Computed values

At the r²SCAN level, cubic LiAlFe4Se8 (space group F-43m) (at the lattice parameters of LiAlCo4Se8) shows a magnetization M of 0.74 μB/atom. At the r2SCAN+rVV10 level, rhombohedral GeCr2SiTe6 (space group R3) shows a magnetization M of 0.60 μB/atom. According to DFT-LDA, rhombohedral MnBi2Te4 (space group R-3m) (-4.5% [11-20] uniaxial strain, lateral dimensions fixed) has a magnetization M of 0.71 μB/atom. At the GGA-PBEsol level, tetragonal iron (space group I4/mmm) (under +6.75% shear between [100] and [001]) shows a magnetization M of 0.00 μB/atom. As measured, Fe (bct, I4/mmm) has a saturation moment per atom of 2.2 μB (40 K, 0.8 nm film on MgO(001), Au capped, polarised neutron reflection). At the GGA-PBE level, trigonal MnZnO2 (space group P3m1) (under biaxial strain of +1.5% in the (0001) plane) shows a magnetization M of 1.24 μB/atom. According to GGA-PBE, rhombohedral LaCr2BO6 (space group R32) (under +2.25% shear between [1-100] and [0001]) has a magnetization M of 0.00 μB/atom. At the LAK level, trigonal MoVS4 (space group P-3m1) (+1% [1-100] uniaxial strain, lateral dimensions fixed) shows a magnetization M of 0.16 μB/atom. According to PBE+D3(BJ), hexagonal ScVTe4 (space group P-6m2) has a magnetization M of 0.16 μB/atom. At the r²SCAN level, hexagonal CoCu3 (space group P63/mmc) shows a magnetization M of 0.43 μB/atom. At the DFT-LDA level, rhombohedral MnCoS2 (space group R-3m) (uniaxially strained by -1% along [0001]) shows a magnetization M of 1.09 μB/atom. According to GGA-PBEsol, tetragonal La2TiFeO6 (space group P4/mmm) has a magnetization M of 0.31 μB/atom. At the GGA-PBE level, monoclinic MnMoSi2 (space group P21) (at the lattice parameters of MnMoGe2) shows a magnetization M of 0.61 μB/atom.